First-principles data

- beta-BBO (BBO), (11-20) face: r²SCAN+rVV10 (remark: perhaps lowered by a distortion) surface energy σ 0.85 J/m^2
- tetragonal IrPt3Si2 (iridium platinum silicide) (#122), (102) face: r2SCAN surface energy σ 2.00 J/m^2
- hexagonal Pd2HfGa intermetallic (#194), (20-21) face: PBEsol surface energy σ 1.94 J/m^2
- orthorhombic ordered Mg0.75Cd0.25VF4(100) surface (#35): r²SCAN+U surface energy σ 0.70 J/m^2
- orthorhombic thallium perrhenate(001) surface (#60): r²SCAN+rVV10 surface energy σ 0.24 J/m^2
- C15 Zn2Zr(331) surface: r2SCAN surface energy σ 1.82 J/m^2
- cubic ZrTaTc2 intermetallic (#225), (110) face: r2SCAN surface energy σ 2.73 J/m^2
- rhombohedral Ba3NF3(2-1-13) surface (#148): r²SCAN+rVV10 surface energy σ 0.43 J/m^2
- hexagonal Hf5Pd3 intermetallic (#193), (20-21) face: r2SCAN (remark: perhaps lowered by a distortion) surface energy σ 1.81 J/m^2
- Ba4Zn5As4O3 (I-4m2), (107) surface: r²SCAN+rVV10 (remark: may be polar) surface energy σ 0.75 J/m^2
- tetragonal Ir4CuB3 (iridium copper boride) (#140), (001) face: PBEsol surface energy σ 1.22 J/m^2
- rhombohedral ScZr2Ni2 intermetallic (#148), (02-21) face, treated as non-magnetic: r2SCAN surface energy σ 1.74 J/m^2
- rhombohedral Zr2WOs3 intermetallic (#166), (11-20) face: r2SCAN surface energy σ 2.86 J/m^2
- monoclinic K2NH2(201) surface (#5): r²SCAN+rVV10 surface energy σ 0.24 J/m^2
- hexagonal LiPdBi intermetallic (#194), (10-12) face: r²SCAN+rVV10 surface energy σ 0.63 J/m^2
- half-Heusler SnInLi(110) surface (#216): r2SCAN surface energy σ 0.55 J/m^2
- monoclinic CuCaGe2O6(010) surface (#15): r²SCAN+U+rVV10 surface energy σ 0.99 J/m^2
- hexagonal AuReN2 (gold rhenium nitride) (#194), (10-12) face: PBEsol surface energy σ 2.13 J/m^2
- orthorhombic red lead(110) surface (#55): r2SCAN surface energy σ 0.22 J/m^2
- monoclinic Mg2MnN2 (magnesium manganese nitride) (#12), (010) face: r²SCAN+rVV10 surface energy σ 1.23 J/m^2
- ZrRuAs (P-62m), (10-11) surface: r2SCAN surface energy σ 1.70 J/m^2
- monoclinic LiMnPd14S16 (lithium manganese palladium sulfide) (#8), (101) face: r2SCAN surface energy σ 0.93 J/m^2
- cubic ordered Sn0.0625Ge0.5625Si0.375(100) surface (#216): r2SCAN (remark: may be polar) surface energy σ 1.20 J/m^2
- cubic hafnium selenite(100) surface (#205): r²SCAN+rVV10 surface energy σ 0.77 J/m^2
- AgMg2InO4 (P-3m1), (10-10) surface: r2SCAN surface energy σ 1.19 J/m^2
- GaNb3O9 (Pmc21), (001) surface: r2SCAN (remark: may be polar) surface energy σ 0.71 J/m^2
- hematite (ferric oxide), (0001) face: r2SCAN surface energy σ 1.33 J/m^2 [measured: Fe2O3 (R-3c): mean surface energy 1.357 J/m²]
- monoclinic AcNbO4 (actinium niobium oxide) (#14), (120) face: r²SCAN+rVV10 surface energy σ 0.86 J/m^2
- cubic Ba7Ta8O24 (barium tantalum oxide) (#221), (210) face: r2SCAN surface energy σ 1.40 J/m^2
- In2SiS3 (P-1), (01-1) surface: r²SCAN+rVV10 surface energy σ 0.20 J/m^2
- TiTaN2 (P63/mmc), (10-11) surface: r2SCAN surface energy σ 2.19 J/m^2
- rock-salt vanadium carbide(100) surface (#225): r2SCAN surface energy σ 1.34 J/m^2 [measured: VC (Fm-3m): mean surface energy 1.35 J/m²]